the EuO2Sr (110) surface (P4/mmm) (10.3 Å thick) was studied in DFT-PBE, where its net magnetic moment μ equals 1.74 μ_B/atom.
Within DFT-PBEsol, the B2CoFe (010) surface (Pmc21) (11.7 Å thick) is found to have a net magnetic moment μ of 0.33 μ_B/atom.
Within PBE+D3(BJ), a sheet of CeLaTe6 (Amm2) (2 layers) is found to have a net magnetic moment μ of 0.06 μ_B/atom.
Within DFT-PBE, the FeRu (110) surface (Pm-3m) (8.4 Å thick) is found to have a net magnetic moment μ of 1.50 μ_B/atom.
the Co2CrO6Pd3 (010) surface (C2/m) (4.3 Å thick) was studied in DFT-PBEsol, where its net magnetic moment μ equals 0.51 μ_B/atom.
In the lab, TiCo2Sn (Fm-3m) shows a saturation moment per atom of 0.49 μB (full Heusler). Heusler TiCo2Sn (Fm-3m) was studied in DFT (LDA), where its net magnetic moment μ equals 0.50 μ_B/atom.
Within DFT-PBEsol, the ClFeO3Sr2 (100) surface (P4/nmm) (3.9 Å thick) (remark: not the ground state) is found to have a net magnetic moment μ of 0.71 μ_B/atom.
CoRh (P-6m2) was studied in DFT (LDA), where its net magnetic moment μ equals 1.01 μ_B/atom.
S4VZr (Pc) was studied in DFT (LDA), where its net magnetic moment μ equals 0.17 μ_B/atom.
Within DFT-PBE, CoMoSi (F-43m) is found to have a net magnetic moment μ of 0.25 μ_B/atom.
the L10 FeNi (101) surface (P4/mmm) (10.3 Å thick) was studied in DFT (LDA), where its net magnetic moment μ equals 1.66 μ_B/atom.
the MnS2Zn (11-20) surface (P3m1) (3.8 Å thick) was studied in DFT-PBEsol (remark: not the ground state), where its net magnetic moment μ equals 1.25 μ_B/atom.
CCu3Mn9N2 (P-3m1) was studied in DFT-r2SCAN, where its net magnetic moment μ equals 1.93 μ_B/atom.
The (100) surface of YFe2B2 (I4/mmm) (3.6 Å film) was studied in DFT-PBE, where its net magnetic moment μ equals 0.74 μ_B/atom.
FePt2Ag (C2/m) was studied in DFT-PBE, where its net magnetic moment μ equals 0.99 μ_B/atom.
Within rev-vdW-DF2, the Al2MnNi (110) surface (P4/mmm) (3.9 Å thick) is found to have a net magnetic moment μ of 0.59 μ_B/atom.